{"compound": "zinc-blende gallium monoarsenide", "system": "substitutional fluorine on the arsenic site, charge +1, spin 1/2, about Cs symmetry, nucleus: Ga with 3 As at 2.45 to 2.48 Å, with the most spin", "method": "r2SCAN on HSE06 geometries", "remark": "this charge is never the stable one", "net spin on the atom (in its Voronoi cell) [electrons]": 0.393}
{"compound": "the gas-phase addition MoOCl4 + BCl3 → Mo(BCl2O)Cl5", "method": "ωB97X-D3(BJ)", "B-Cl distance (broken bond, in the product) [Å]": 3.96, "B-Cl Mayer bond order (broken bond, in the product)": 0.00, "Mo-Cl distance (new bond in the product) [Å]": 2.27, "Mo-Cl Mayer bond order (new bond in the product)": 1.20, "B-O distance (new bond in the product) [Å]": 1.37, "B-O Mayer bond order (new bond in the product)": 1.11}
{"compound": "a-HfSiO4", "system": "reaction Hf-O + NH3 → Hf-NH2 + H-O of one molecule with one Hf-O bond, one typical reaction site, bond length 2.11 Å, first shell of the attacked Hf: 6 O, of the leaving O: 1 Si and 2 Hf at 92° and 135° to the bond", "method": "r2SCAN+rVV10", "remark": "this method missed its lab check on reaction energies; a learned potential made the glass; other bonds change too; the search is unsure in glasses with a metal; the attacked bond doesn't fully break", "reaction energy (from the free gas and the empty glass, negative if favourable) [eV]": 1.27}
{"compound": "TiN(111), with a full layer of O in the places of the next N, and H on one O in three, carrying the product of O-H* + RuCp2 → O-Ru(C5H5)* + CpH", "system": "reaction Ru(C5H5)* + H2 → RuH(C5H5)* + H* (with that H on an atom that held the fragment), A = 0.93 nm², P = 10 Pa", "method": "transition-state theory on rev-vdW-DF2//r2SCAN+rVV10", "remark": "not checked against measurements; the product can fall back, so it assumes a further step that takes 1 s", "log10 of the net rate per site in s⁻¹, ignoring competing reactions (150 °C)": -17.4, "log10 of the net rate per site in s⁻¹, ignoring competing reactions (250 °C)": -16.1, "log10 of the net rate per site in s⁻¹, ignoring competing reactions (350 °C)": -15.3, "log10 of the net rate per site in s⁻¹, ignoring competing reactions (450 °C)": -14.7}